First-principles data

- MgCdHg2Te4 (space group P4mm): DFT-PBEsol near-Fermi-level density of states (DOS, window half-width ≈ 0.4 eV) 0.446 states/eV per atom
- TaZr5Ge4 (space group P4/m, No. 83), neutral Ge interstitial, 30-atom host supercell: DFT-PBEsol near-Fermi-level density of states (DOS, window half-width ≈ 0.4 eV) 0.505 states/eV per atom
- Ga7PdY2 (space group P4mm, No. 99), neutral H interstitial, 30-atom host supercell: HSEsol near-Fermi-level density of states (DOS, window half-width ≈ 0.4 eV) 0.230 states/eV per atom
- VWN2 (space group P3m1), Ti substituting for V (site 3 of 3), 1 in 12: DFT-HSE06 near-Fermi-level density of states (DOS, window half-width ≈ 0.4 eV) 0.327 states/eV per atom
- Y5Sc3 (space group P4mm), neutral Y interstitial, 32-atom cell: DFT-r2SCAN near-Fermi-level density of states (DOS, window half-width ≈ 0.4 eV) 1.557 states/eV per atom
- Mo2TiS6 (space group Cm, No. 8), Bi dopant on a Mo site (site 2 of 2), 1 out of 6: TM near-Fermi-level density of states (DOS, window half-width ≈ 0.4 eV) 0.379 states/eV per atom
- cubic Laves phase Co2Ti: DFT (LDA) near-Fermi-level density of states (DOS, window half-width ≈ 0.4 eV) 1.341 states/eV per atom
- Hf5Te4 (space group I4/m, No. 87), Sc dopant on a Hf site (13-fold site), 1 out of 15: DFT-HSE06 near-Fermi-level density of states (DOS, window half-width ≈ 0.4 eV) 0.480 states/eV per atom
- Al3TiN4 (space group I4/mmm, No. 139), Pb dopant on a Ti site, dopant: Pb, 12.5%: BEEF-vdW near-Fermi-level density of states (DOS, window half-width ≈ 0.4 eV) 0.309 states/eV per atom
- PtMg11Sr (space group C2/m, No. 12), La dopant on a Sr site, 1 out of 4: HSEsol near-Fermi-level density of states (DOS, window half-width ≈ 0.4 eV) 0.426 states/eV per atom
- ZnY8P3Te4 (space group R-3m, No. 166), As dopant on a P site, 1 out of 6: HISS near-Fermi-level density of states (DOS, window half-width ≈ 0.4 eV) 0.307 states/eV per atom
- SnRu2La5 (space group Fmmm, No. 69), neutral O interstitial, 32-atom host supercell: DFT (LDA) near-Fermi-level density of states (DOS, window half-width ≈ 0.4 eV) 0.800 states/eV per atom
- Nb3CN2 (space group Immm, No. 71), neutral Nb monovacancy (site 1 of 2), 30-atom host supercell: WC near-Fermi-level density of states (DOS, window half-width ≈ 0.4 eV) 0.373 states/eV per atom
- AuTa4SiC2 (space group P-6m2, No. 187), Cu dopant on an Au site, 1 out of 4: DFT-HSE06 near-Fermi-level density of states (DOS, window half-width ≈ 0.4 eV) 0.335 states/eV per atom
- Al4Cu4NiCoPt2Ta4 (space group I-42m, No. 121): DFT-HSE06 near-Fermi-level density of states (DOS, window half-width ≈ 0.4 eV) 0.277 states/eV per atom, ΔH_mix relative to Ta2PtNiCu2Al2 (P-4m2) and Ta2PtCoCu2Al2 (P-4m2) -0.472 meV per atom
- Pt5Se7Te3 (space group P1), Sb substituting for Te (site 3 of 3), 1 in 6: mBEEF near-Fermi-level density of states (DOS, window half-width ≈ 0.4 eV) 0.231 states/eV per atom
- Sb2As2Te3 (space group Pm, No. 6): optB88-vdW near-Fermi-level density of states (DOS, window half-width ≈ 0.4 eV) 0.175 states/eV per atom
- MgSc2In (space group Cmcm), Pb substituting for In, 1 in 12: optB88-vdW near-Fermi-level density of states (DOS, window half-width ≈ 0.4 eV) 0.833 states/eV per atom
- Al11Cu5 (space group P4mm, No. 99): MS2 near-Fermi-level density of states (DOS, window half-width ≈ 0.4 eV) 0.331 states/eV per atom
- Pa3P4 (space group I-43d, No. 220), neutral P monovacancy, 28-atom host supercell: DFT-PBEsol near-Fermi-level density of states (DOS, window half-width ≈ 0.4 eV) 1.427 states/eV per atom
- Mg2Au4AgAl (space group R-3m), neutral Mg-on-Al antisite, 32-atom cell: r2SCAN+SOC near-Fermi-level density of states (DOS, window half-width ≈ 0.4 eV) 0.247 states/eV per atom
- L12 Rh3Ta, Sb dopant on a Rh site, 1 out of 24: DFT-r2SCAN near-Fermi-level density of states (DOS, window half-width ≈ 0.4 eV) 0.496 states/eV per atom
- Ag2P2O7 (space group C2/m): BLYP near-Fermi-level density of states (DOS, window half-width ≈ 0.4 eV) 0.316 states/eV per atom
- PbO2 (space group Pnma), Te substituting for Pb, 1 in 8: DFT-HSE06 near-Fermi-level density of states (DOS, window half-width ≈ 0.4 eV) 0.091 states/eV per atom
- Ag2MgBa3 (space group P4/mmm, No. 123), Au dopant on an Ag site, 1 out of 8: HSEsol near-Fermi-level density of states (DOS, window half-width ≈ 0.4 eV) 0.771 states/eV per atom
- ZnIr5W4 (space group P4/mmm, No. 123): r2SCAN+SOC near-Fermi-level density of states (DOS, window half-width ≈ 0.4 eV) 0.448 states/eV per atom
- Au3Sb2 (space group P21/c, No. 14), neutral Sb monovacancy, 30-atom host supercell: DFT-r2SCAN near-Fermi-level density of states (DOS, window half-width ≈ 0.4 eV) 0.368 states/eV per atom
- CsCu4S3 (space group P4/mmm): r2SCAN+SOC near-Fermi-level density of states (DOS, window half-width ≈ 0.4 eV) 0.510 states/eV per atom
- PdCu4Sb (space group F-43m), neutral Sb-on-Pd antisite, 24-atom cell: EV93 near-Fermi-level density of states (DOS, window half-width ≈ 0.4 eV) 0.306 states/eV per atom
- RhNb7 (space group R-3m, No. 166), neutral Rh monovacancy, 32-atom host supercell: DFT-PBEsol near-Fermi-level density of states (DOS, window half-width ≈ 0.4 eV) 0.976 states/eV per atom
- Zn3AuPt2Y3 (space group P31m, No. 157), Mn dopant on a Pt site, 1 out of 6: DFT-HSE06 near-Fermi-level density of states (DOS, window half-width ≈ 0.4 eV) 0.563 states/eV per atom, electron spin polarization in an energy window around E_F -1.39 %, total magnetic moment per cell 3.59 μB, maximum atom-resolved spin moment 4.367 μB
- NbYN2 (space group P63/mmc, No. 194), Ta dopant on a Nb site, 1 out of 8: MVS (remark: doubtful: the average over energy may be far from the value at the Fermi level itself, and can even change the other way) near-Fermi-level density of states (DOS, window half-width ≈ 0.4 eV) 0.024 states/eV per atom